r²SCAN run on BaCdGeTe4 (Ama2) finished: clamped-ion permittivity ε∞ computed with the r2SCAN functional = 7.40
r²SCAN run on Cu2Al2TeSe3 (C2) finished: clamped-ion permittivity ε∞ computed with the r2SCAN functional = 7.42